RbNa₂BS₃ (Pmmn) by HSE06 hybrid DFT → computed band gap 3.51 eV
Rb5LiNiSi2O8 (C2/c) by r2SCAN+U → computed band gap 2.93 eV